{"formula": "freestanding (0001)-oriented film of wurtzite GaN (P63mc, 7 cation layers thick)", "case": "2×2 periodicity with 3 × (OH⁻ on the positive-polarization face + H⁺ on the negative-polarization face), Sc_Ga doping of 1 per 35 Å² cell in the outermost cation layer at the positive-polarization face", "xc": "one-shot HSE06 on r2SCAN+rVV10 orbitals and geometries", "remark": "not checked against measurements", "solution energy (taking up rock-salt ScN and giving off wurtzite GaN) [eV per Sc]": -0.922}
{"formula": "freestanding (101̄0)-oriented film of wurtzite AlN (P63mc, 6 cation layers thick)", "case": "3×2 cell, bare, 1 Sc_Al per 92 Å² cell, dopants in the middle layers", "xc": "r2SCAN+rVV10", "remark": "not checked against measurements", "solution energy (taking up rock-salt ScN and giving off wurtzite AlN) [eV per Sc]": 1.288, "size of the change in the vacuum-level discontinuity caused by doping [eV]": 0.04}
{"formula": "free-standing (100) slab of polar orthorhombic (Pca21) Hf₀.₅Zr₀.₅O₂ with 6 cation layers", "case": "P along c, Hf/Zr alternating planes, 1×2, bare, 2×Sc_Hf and 1×V_O per 51 Å² cell, dopants in cation layer 2 from the undoped film's lower-vacuum-level face", "xc": "PBEsol on r2SCAN+rVV10 geometries", "remark": "not checked against measurements; the doped film is only metastable", "Sc dopant solution energy vs. bixbyite Sc₂O₃ taken in and monoclinic HfO₂ expelled [eV per Sc]": 0.420, "ΔE_vac(doped) − ΔE_vac(undoped), both taken as the originally higher-E_vac face minus the originally lower one [eV]": 0.19}
{"formula": "a free-standing (101) film of 6 cation layers cut from anatase (I41/amd) TiO2", "case": "2×1 cell, bare, doped with 2 Sc for Ti and 1 O vacancy per 39 Å² cell, dopants in the middle layers", "xc": "PBEsol on r2SCAN+rVV10 geometries", "remark": "not checked against measurements", "solution energy (taking up bixbyite Sc2O3 and giving off rutile TiO2) [eV per Sc]": 0.834, "size of the change in the vacuum-level discontinuity caused by doping [eV]": 0.20}